P3121 GaAsO4(0001) on P63/mmc WS2(0001) was studied in r2SCAN+rVV10, where its ideal work of separation equals 0.30 J m⁻² and its shortest distance across the interface equals 2.81 Å.